First-principles data

Ti3InSi2 (P4/mmm) | HISS | density of states within about 0.2 eV of the Fermi level: 0.332 states/eV per atom
AgAl₃Ru₄Ti₂ (P4mm) | LDA | density of states within about 0.2 eV of the Fermi level: 0.445 states/eV per atom
HfNi6Ga (P4/mmm) | r²SCAN | density of states within about 0.2 eV of the Fermi level: 0.735 states/eV per atom
hcp gold (P6₃/mmc) | HSE12s | density of states within about 0.2 eV of the Fermi level: 0.257 states/eV per atom | mean Fermi velocity: 14.62 10⁵ m/s